## hydroxylated α-Al2O3(0001), with 15.3 bridging OH per nm², Al atom (bonded to 3 O, and to O of the surface) of intact adsorbed Al(OMe)3, coverage 0.73 per nm²
r2SCAN ΔSCF on r2SCAN+rVV10 geometries results
remark: its lab check passed, but had no case like this; its calibration, in a metal, may not carry over
Al 2p3/2 core ionization energy (relative to the vacuum level of the surface with no adsorbate, calibrated using one experimental peak): 78.34 eV

## AlN (0001) face with adsorbed fluorine (F/top-layer Al atomic ratio = 0.75), surface Al atom (bonded to 3 N, and to C of the adsorbate; 1.8 Å below the adsorbate-free surface's top heavy atom) beside reacted GaMe3 (split into C2H6Ga (on Al and F) and CH3 (on Al)), coverage 1.00 per nm²
PBEsol ΔSCF on r2SCAN+rVV10 geometries results
remark: its lab check passed, but had no case like this; the slab has an unscreened polarization field; the slab's own field lowers the top's lines by roughly 0.55 eV against the substrate's; its calibration, in a metal, may not carry over; other products may be lower
Al 2p3/2 core ionization energy (relative to the vacuum level of the surface with no adsorbate, calibrated using one experimental peak): 80.31 eV